At the r2SCAN+U and HSE06 level, Mg$_{14}$MnVO$_{16}$ (space group P4/mmm) shows a position of the strongest infrared absorption band of 390 cm^-1, an intensity of the strongest IR band of 9513 km/mol, a total integrated IR intensity of 19231 km/mol and a frequency of the highest polar LO mode of 707 cm^-1.